formula, symmetry, method, bulk modulus B [GPa]
SnAlZn₂Ba, I4mm, PBEsol, 53